DFT results

Q: What does N12 give for Cs₄Ag₂TaNbSe₈ (F222, no. 22)?
A: The m_h* (harmonic average over directions) is 1.518 mₑ.

Q: What does HSE06 give for AgBiF4 (I41/amd) (+1.6% biaxial strain in the (001) plane)?
A: The atomic volume is 15.8 Å^3/atom.

Task: estimate the HSE06 result for ZrTaW₂Ge₂ (P4mm, no. 99).
Answer: wavenumber of the lowest-lying optical phonon at the Brillouin zone centre (negative if imaginary) 86.06 cm^-1

Task: estimate the r²SCAN result for titanium aluminide (TiAl) (Cmcm, no. 63).
Answer: mass per unit volume 3.805 g/cm³, average nearest-neighbor distance 2.649 Å, unit-cell edge length a 2.995 Å, b 10.43 Å, c 4.181 Å and mean distance d_avg of the 9 nearest atoms from the Al site 2.746 Å
Experimentally, TiAl (P4/mmm) has a density of 3.91 g/cm³.

Task: estimate the r²SCAN result for Hf₄Au₄InGa₃ (P4̄3m, no. 215).
Answer: m_h* (harmonic average over directions) 0.493 mₑ, largest normal-mode wavenumber at the simulation cell's Brillouin-zone center 192.4 cm^-1 and excess enthalpy over a mechanical mixture of F4̄3m HfAuIn and F4̄3m HfAuGa 10.14 meV atom⁻¹

Task: estimate the optB86b-vdW result for Ag₂CuSnS₄ (Fmm2, no. 42) (remark: doubtful: it includes the strain energy of another functional's geometry).
Answer: heat of formation -0.30 eV per atom

Q: What does HSE06+BSE give for silver tetracyanoborate (AgBC₄N₄) (P4̄3m, no. 215) ([001] axis strained uniaxially by -2%)?
A: The E_b (lowest direct exciton) is 1.839 eV, the energy of the first bright exciton is 4.310 eV and the 589 nm refractive index with excitonic contributions included is 1.681.

Task: estimate the r²SCAN result for Cs2CaI2Cl2 (I4/mmm).
Answer: direction-averaged optical dielectric constant 2.582, orientationally averaged refractive index in the long-wavelength limit 1.607 and optical birefringence (extraordinary minus ordinary) -0.053

Task: estimate the HSE06 result for SrAg₂Te₂ (I4/mmm, no. 139).
Answer: calculated band-gap energy 1.31 eV

Task: estimate the TM result for L10 PtMn (biaxially strained by +0.75% in the (110) plane).
Answer: magnetization M 0.00 μB per atom

Task: estimate the HSE06+D3(BJ) result for HfTiTe₄ (P2/m, no. 10) (at 4.5 gigapascals).
Answer: D(E) averaged from about 0.2 eV below to about 0.2 eV above E_F 0.237 states/eV per atom

Task: estimate the r²SCAN result for MgScCu (Cmcm) (on the lattice of MgScPt).
Answer: average nearest-neighbor distance 2.788 Å and mean distance d_avg of the 9 nearest atoms from the Cu site 2.818 Å

Task: estimate the HISS result for Cu₄TiTe₂S₂ (Fmm2, no. 42).
Answer: calculated band-gap energy 1.71 eV

Task: estimate the LDA result for TiRh3 (P63/mmc).
Answer: D(E) averaged from about 0.2 eV below to about 0.2 eV above E_F 0.864 states/eV per atom

Task: estimate the MACE-MPA-0 (machine-learned potential) result for Nb7Au (P4/mmm).
Answer: wavenumber of the lowest-lying optical phonon at the Brillouin zone centre (negative if imaginary) 91.85 cm^-1

Task: estimate the OFR2 result for Mg₃Zr₂ (R3̄m, no. 166) (biaxially strained by +2% in the (0001) plane).
Answer: D(E) averaged from about 0.2 eV below to about 0.2 eV above E_F 0.661 states/eV per atom, strain energy 6.431 meV atom⁻¹ and mean biaxial stress (tension positive) 2.435 GPa

Q: What does AM05 give for Sn₃Ge₂ (Imm2, no. 44) (at 1 gigapascals)?
A: The calculated band-gap energy is 0.00 eV.

Task: estimate the PBEsol result for NaSbSSe (R3m, no. 160).
Answer: Θ_D (elastic) 244.2 K

Q: What does HSE06 give for wurtz-kesterite copper zinc silicon sulfide?
A: The wavenumber of the lowest-lying optical phonon at the Brillouin zone centre (negative if imaginary) is 67.64 cm^-1.

Q: What does PBE0 give for cuprite (cuprous oxide) (biaxially strained by +1% in the (110) plane)?
A: The calculated band-gap energy is 2.78 eV.
Experiment gives unstrained Cu2O (cuprite, Pn-3m) a band gap of 2.1 eV.

Q: What does PBEsol give for NaYBi₂O₆ (R3, no. 146)?
A: The electron band mass is 0.61 mₑ.

Task: estimate the PBEsol result for Mg3HgZn4Se8 (P3m1).
Answer: wavenumber of the lowest-lying optical phonon at the Brillouin zone centre (negative if imaginary) 17.41 cm^-1 and lattice thermal conductivity κ_⊥ (normal to c) at room temperature 3.925 W/(m·K)

Task: estimate the PET-OMat-S (machine-learned potential) result for La2GaSi2Ge (P-6m2).
Answer: atomic volume 22.7 Å^3/atom

Task: estimate the GW (G₀W₀@r2SCAN) result for InGaS2Se (Cmc21).
Answer: calculated lowest direct bandgap 2.741 eV